DFT results

r2SCAN gives ordered Zr$_{2}$In$_{0.5}$Ga$_{0.5}$N in No. 187 a maximum ρλ over the transport axes of 79.8 ×10⁻¹⁶ Ω m².
r2SCAN predicts that Sr$_{3}$In$_{2}$Ga$_{4}$ in No. 12 has a mean net atomic charge of Sr from Bader analysis of 1.39 e, a mean net atomic charge of In from Bader analysis of -0.68 e and a mean net atomic charge of Ga from Bader analysis of -0.71 e.